DFT results

At the HSE06 ΔSCF on r2SCAN+rVV10 geometries level, a Ge atom (bonded to 3 H and Ge; one of 2 alike) of gaseous digermane (Ge2H6) (isolated molecule) (remark: a 3p hole stands in for the 3d one) shows a core-level Ge 3d5/2 binding energy (from the vacuum level, calibrated to one measured line) of 36.38 eV and a core-level Ge 3d5/2 binding-energy shift (relative to Ge bonded to 4 H in gaseous GeH4) of -0.47 eV.

At the HSE06-D3(BJ)//r2SCAN+rVV10 level, the reaction O-[C3H9Si]* + HfCp2Me2 → O-Hf(C5H5)2Me* + [C3H9Si]Me (HfCp2Me2 = bis(cyclopentadienyl)dimethylhafnium) at a full inhibitor layer of (dimethylamino)trimethylsilane (bound by SiMe3(NMe2) + H* → SiC3H9* + C2H7N; 2.8 per nm²), less one molecule per cell, on amorphous SiO2 with 4.1 OH per nm² (1.45 nm² cell) (remark: not checked against measurements; an unconfirmed saddle; one patch of a glass that a learned potential made; the slab has a lower form) shows a transition-state energy (relative to the separated reactants) of 1.24 eV and an activation barrier (from the adsorbed state) of 2.10 eV.

At the r2SCAN+rVV10 level, the reaction APTES → Si(OEt)2(C3H8N)* + OEt* (APTES = (3-aminopropyl)triethoxysilane) on bare Ru(0001) (1.01 nm² cell) (remark: this method missed its lab check on barriers; crowded by its periodic images) shows an activation barrier (from the adsorbed state) of 0.09 eV and a transition-state energy (relative to the separated reactants) of -2.54 eV.

According to ωB97M-V/SMD//B3LYP-D4 with 12 explicit outer waters, the aqueous half-reaction [Ge(OH)3(H2O)2]⁺ + 2 H⁺ + 2 e⁻ ⇌ [Ge(OH)(H2O)2]⁺ + 2 H2O (remark: the method's mean absolute error on like measurements is 0.19 V) has a standard reduction potential vs SHE of -0.22 V.

According to r2SCAN + T-matrix and Boltzmann transport, Fe on Si's site in beta-Si3N4 in P63/m (charge -1, 5 unpaired electrons, no free-carrier scattering, 1e20 defects/cm³, averaged over directions) (remark: this method missed its lab check on dopants that give free carriers; leaves out scattering by the defect's spin or reorientation; this method makes the pure crystal's conductivity far too high) has a lattice thermal conductivity at 300 K (with only the defect's mass change) of 151 W/(m K).

According to LC-ωPBE-D3(BJ)/SMD//B3LYP-D4, the reaction H2O2 + Hf(OH)3(OAl(OH)2(H2O)) → Hf(OH)3(OOH) + Al(OH)3(H2O) in aqueous solution (undissociated molecules at 1 mol/L in pure water, no explicit solvent) (remark: checked against only a few measurements) has a Gibbs energy of reaction at 25 °C of 16.6 kJ/mol.

At the harmonic transition-state theory on rev-vdW-DF2 level, the reaction Ti(N(CH3)2)2* → Ti(N(CH3)2)* + N(CH3)2* on Al-terminated Al3Ti(110) (remark: this method missed its lab check on barriers; the program warned about an electronic state) shows a log10 of the backward rate constant in s⁻¹ (300 °C, per site at unit coverages) of 9.9.

According to r2SCAN+rVV10, wz-ZnO with a cation-site Mg concentration of 16.7% ((0001) film at +3% biaxial strain, one quasi-random Zn40Mg8O48 cell) (remark: not checked against measurements) has a longitudinal sound speed along c at open circuit of 5.98 km/s.

According to HSE06-D3(BJ)//r2SCAN+rVV10, the reaction NH2* + Hacac → acac* + NH3 (Hacac = acetylacetone (enol)) on NH2/NH3-terminated AlN(0001), with NH2 on 3/4 and NH3 on 1/4 of the topmost Al atoms (1.00 nm² cell) (remark: not checked against measurements; the polar slab has an unscreened field) has a reaction energy (from the separated reactants to the separated products) of 0.73 eV.

According to RPBE//r2SCAN+rVV10, the reaction H* + H* → H2(g) (recombinative desorption) with one atom from each of two neighbouring top atoms that aren't dimerised (GeH-H and GeH-H) on Si(001)-2x1:H (2.36 nm² cell) (remark: not checked against measurements) has a reaction energy (to the separated products) of -0.37 eV, a reaction energy (to the adsorbed products, before desorption) of -0.38 eV and a desorption energy of the gaseous product of 0.00 eV.

At the optB88-vdW//rev-vdW-DF2 level, the reaction CoCp2(g) → Co(s) + 15/2 C(s) + 5/2 CH4(g) (remark: this method missed its lab check, putting depositions too far uphill) shows an electronic reaction energy of -5.14 eV, a reaction free energy with each gas at 1 bar (200 °C) of -5.79 eV, a reaction free energy with each gas at 1 bar (300 °C) of -5.92 eV and a reaction free energy with each gas at 1 bar (400 °C) of -6.04 eV.

According to HSE06 ΔSCF on r2SCAN+rVV10 geometries, a surface O atom (bonded to 4 Zn; 2.6 Å below the surface's top heavy atom; one of 8 alike) of hydroxylated wurtzite ZnO(10-10), with 3.0 terminal OH, 3.0 bridging OH and 3.0 H2O per nm² has a core-level O 1s binding energy (from the vacuum level, calibrated to one measured line) of 534.94 eV and a core-level O 1s binding-energy shift (relative to the substrate's own line) of -0.01 eV.